DFT results

| Crystal | Method | Remark | log10 of the rate constant of the forward reaction in s⁻¹ at 200 °C | log10 of the rate constant of the forward reaction in s⁻¹ at 300 °C | log10 of the rate constant of the forward reaction in s⁻¹ at 400 °C | Base-10 logarithm of the per-site reverse rate constant in s⁻¹ at 300 °C and unit coverages |
|---|---|---|---|---|---|---|
| reaction Al(CH3CH(CH2)CH3)2* → Al(CH3CH(CH2)CH3)* + CH3CH(CH2)CH3* on Al-terminated RuAl(100) | harmonic transition-state theory on optB88-vdW//rev-vdW-DF2 | the same calculation in rev-vdW-DF2 missed its lab check on barriers | 7.3 | 8.3 | 9.0 | 10.4 |